Q: What does HSE06 give for ZnIn2SnP4 (#42)?
A: The average volume per atom is 24 Å³/atom.

Task: estimate the HSE06+D3 result for Hf3PtS2Se6 (P2/m) (+1% uniaxial strain along [010]).
Answer: cell parameter a 6.288 Å, unit-cell parameter b 3.718 Å, cell length c 12.35 Å, crystallographic density D_x 7.299 g/cc, average distance from each atom to its closest neighbor 2.562 Å and minimum first-shell distance around Pt 2.420 Å

Task: estimate the PBEsol result for Pt3Ni (#123) (-0.8% [001] uniaxial strain).
Answer: magnetization M 0.4 Bohr magnetons per atom

Q: What does PET-OMat-S (machine-learned potential) give for Mo3Pt5 (#25) (remark: without LO-TO splitting)?
A: The highest Γ-point phonon frequency is 186 cm^-1.

Task: estimate the PBEsol result for VNi (#51).
Answer: E_form -0.2 eV per atom

Task: estimate the PBEsol+DMFT result for Ta5Fe4Cu (#123) (fixed Hf5Fe4Cu cell).
Answer: maximum long-time d-shell magnetic moment in the paramagnetic phase 0.981 Bohr magnetons, maximum short-time (τ = 0) d-shell moment 1.919 Bohr magnetons and quasiparticle mass enhancement 1/Z 2.383

Task: estimate the HSE06 result for NiAs-type titanium monotelluride.
Answer: density of states N(E) averaged over approximately E_F ± 0.2 eV 0.423 states/eV per atom and average Fermi velocity 2.740 10⁵ m/s

Task: estimate the HSE06+D3 result for C2N4O4S3 (#15) (at 4.5 gigapascals).
Answer: calculated bandgap energy 2.4 eV

Q: What does SCAN give for Cs2SnCl2At2 (#139) (at 0.5 gigapascals)?
A: The calculated bandgap energy is 1.7 eV.

Q: What does LDA give for CuAu-ordered Ga2PAs (+1% isotropic strain within the (001) plane)?
A: The average volume per atom is 21 Å³/atom.

Task: estimate the TASK result for anticotunnite magnesium germanide (+0.8% isotropic strain within the (001) plane).
Answer: calculated bandgap energy 0.0 eV
When unstrained Mg2Ge (Fm-3m) is measured, the band gap is 0.57 eV (0 K, indirect).

Task: estimate the LDA result for CrRhAs (#189) (++− spin pattern).
Answer: magnetization M 0.3 Bohr magnetons per atom